Zr₂CrMn₂Fe [C2/m, no. 12] was studied in PBEsol+SOC (remark: doubtful), where its net magnetic moment μ equals 0.54 μB per atom. Within DFT-HSE06, SrMn₂Bi₂ [I4/mmm, no. 139] (under 0.5 GPa pressure) is found to have a net magnetic moment μ of 0.00 μB per atom. Within LDA+U, Gd₃ZrO [P4̄m2, no. 115] ([001] axis strained uniaxially by -3%) is found to have a net magnetic moment μ of 0.00 μB per atom. YFeAl₂ [Cmcm, no. 63] was studied in DFT-PBEsol, where its net magnetic moment μ equals 0.18 μB per atom. PbRuTeO6 [P312] (-1% biaxial strain in the (0001) plane) was studied in LAK, where its net magnetic moment μ equals 0.22 μB per atom. Within vdW-DF, NiInCu₂ [I4̄m2, no. 119] (fixed NiAgCu₂ cell) is found to have a net magnetic moment μ of 0.00 μB per atom. Within DFT-r2SCAN, WCo₅ [P6̄2m, no. 189] (fixed CuCo₅ cell) is found to have a net magnetic moment μ of 0.97 μB per atom. Within DFT-HSE06, MnAl [P4/mmm, no. 123] (under 5 GPa pressure) is found to have a net magnetic moment μ of 1.81 μB per atom. Within DFT-r2SCAN, Fe₂Ga₃ [P3̄m1, no. 164] is found to have a net magnetic moment μ of 0.90 μB per atom. Within DFT-HSE06, SmNi₂P₂ [Fmmm, no. 69] (biaxially strained by +3% in the (001) plane) is found to have a net magnetic moment μ of 0.00 μB per atom. Within DFT-r2SCAN, CoPdNi₄ [F4̄3m, no. 216] (remark: doubtful) is found to have a net magnetic moment μ of 0.84 μB per atom. Within DFT-r2SCAN, MnO [Cmc2₁, no. 36] (biaxially strained by -1% in the (001) plane) is found to have a net magnetic moment μ of 0.00 μB per atom. Within AM05+SOC, Rh₂Cu₃ [R3̄m, no. 166] (fixed Au₂Cu₃ cell) is found to have a net magnetic moment μ of 0.37 μB per atom. CdCu₂ZnO₄ [P4̄2m, no. 111] was studied in MS-B86bl, where its net magnetic moment μ equals 0.25 μB per atom. Within optB88-vdW, InCrO₂ [R3̄m, no. 166] is found to have a net magnetic moment μ of 0.74 μB per atom. Within PBEsol+SOC, RhNi₃ [I4/mmm, no. 139] (fixed CoNi₃ cell) is found to have a net magnetic moment μ of 0.56 μB per atom.